Calculated properties

Calculations on P replacing Se (PSe) (site 2 of 3) in trigonal Zn2SeTe (space group P3m1, no. 156) (1 in 9) with LDA yield a substitutional energy of 1.53 eV.
Calculations on B replacing C (BC) in 3C-SiC (space group F-43m, no. 216) (1 in 27) with WC (remark: doubtful: it includes the strain energy of another functional's geometry) yield a substitutional energy of 2.29 eV.
Calculations on Bi replacing S (BiS) in trigonal W2SSe3 (space group P3m1, no. 156) (1 in 4) with PET-OMat-S+D3(BJ) (machine-learned potential) yield a substitutional energy of 2.55 eV.
Calculations on Al replacing Ge (AlGe) in tetragonal Li2PbGeS4 (space group I-42m, no. 121) (1 in 4) with r2SCAN yield a substitutional energy of -0.67 eV.